Calculated properties

Q: What does r2SCAN+U give for Fe2O3 in P-31c?
A: The bulk modulus is 171 GPa.
As measured, Fe2O3 (R-3c) has a bulk modulus of 227 GPa.

Q: What does r2SCAN+U give for Y₄Co₃TiO₁₄ in No. 166?
A: The bulk modulus is 202 GPa.

Task: estimate the r2SCAN+U result for Sr2BiFeO6 in P21/c.
Answer: bulk modulus 146 GPa

Q: What does r2SCAN give for ordered Mg₀.₅Cd₀.₅O in No. 141?
A: The bulk modulus is 155 GPa.

Q: What does r2SCAN give for Ti₃MnC₄ in No. 221?
A: The bulk modulus is 248 GPa.

Q: What does r2SCAN give for BaSnGe in No. 164?
A: The bulk modulus is 42 GPa.

Q: What does r2SCAN give for HfFe11Co4Be32 in F-43m?
A: The bulk modulus is 151 GPa.

Task: estimate the r2SCAN result for FeRu₃ in No. 187.
Answer: bulk modulus 271 GPa

Q: What does r2SCAN+rVV10 give for RuPS₃ in No. 12?
A: The bulk modulus is 50 GPa.

Q: What does r2SCAN+U give for Cu₅FeRh₆O₁₃ in No. 187?
A: The bulk modulus is 189 GPa.

Task: estimate the r2SCAN result for LiBaSr₂Sc₂GaAs₂O₅ in No. 119.
Answer: bulk modulus 86 GPa

Task: estimate the r2SCAN+U result for Ba₆Ni₃Sc₂IrO₁₈ in No. 156.
Answer: bulk modulus 130 GPa